Simulation summary

r2SCAN run on GdMoO4Cl (No. 12) finished: density = 4.70 g/cm³, energy above competing phases = -27 meV/atom, cohesive energy = 5.90 eV/atom
r2SCAN run on Y6Ir5 (No. 71) finished: density = 10.48 g/cm³, energy above competing phases = 11 meV/atom, cohesive energy = 6.34 eV/atom, states at Fermi level = 0.42 per eV per atom
r2SCAN run on CaCd4O5 (P-6m2) finished: density = 6.10 g/cm³, energy above competing phases = 65 meV/atom, cohesive energy = 3.65 eV/atom
r2SCAN+rVV10 run on SnSbTe3 (No. 11) finished: net magnetic moment = 0.00 μB per atom
r2SCAN run on Zr2MnIr3 (No. 166) finished: formation energy = -0.80 eV per atom
r2SCAN+rVV10 run on Li2SrSnTe4 (No. 121) finished: shear modulus = 13 GPa, Young's modulus = 35 GPa
r2SCAN run on BaAg5In (No. 119), (1 1 2) surface finished: work function = 3.23 eV
r2SCAN+rVV10 run on Mg4Al (No. 12), (1 0 -1) surface finished: work function = 3.74 eV